At the r2SCAN+rVV10 level, the reaction Zn-O + H2O → Zn-OH + H-O of one molecule with one Zn-O bond in a-ZnSnO3 (barrier top at a typical 2.06 Å bond, attacked Zn 5-fold coordinated by O, leaving O bound to 2 Sn and 2 Zn at 104°, 109° and 110° to the bond) (remark: a learned potential made the glass; other bonds change too; the highest of 2 saddles; the H passes by way of another atom; a higher saddle may lie on the way) shows a Bader charge on the attacked Zn atom of 1.30 e, a Bader charge on the leaving O atom of -1.31 e, a partial charge (Bader) on the molecule's O of -1.30 e and an atoms-in-molecules (AIM) net charge of the transferred hydrogen of 0.64 e.